First-principles data

orthorhombic HfPt in Pmma by HISS → N(E) within ~0.2 eV of E_F 0.387 states/eV per atom, average band velocity magnitude at E_F 5.787 10⁵ m/s